First-principles data

HfNi2P2 (space group P-3m1) / DFT (PBEsol) (remark: doubtful: the average over energy may be far from the value at the Fermi level itself, and can even change the other way) / density of states N(E) averaged over approximately EF ± 0.2 eV: 0.730 states/eV per atom
MgAg2Cu (space group I4/mmm, No. 139), -1.2% biaxial strain in the (110) plane / HSE12s / density of states N(E) averaged over approximately EF ± 0.2 eV: 0.245 states/eV per atom / ⟨vF⟩: 14.90 10⁵ m/s / strain energy per atom: 2.128 meV/atom / average in-plane normal stress (+ tensile, − compressive): -1.676 GPa
Ta2NbAu (space group P4/mmm, No. 123) / WC / density of states N(E) averaged over approximately EF ± 0.2 eV: 0.893 states/eV per atom / ⟨vF⟩: 3.820 10⁵ m/s
NaRhGa (space group P4/nmm, No. 129) / r2SCAN meta-GGA / density of states N(E) averaged over approximately EF ± 0.2 eV: 0.312 states/eV per atom / G_Hill: 18.47 GPa / VRH-averaged elastic modulus E: 47.91 GPa / elastic stiffness c11: 124.8 GPa / elastic stiffness c12: 27.63 GPa / elastic stiffness c13: 13.43 GPa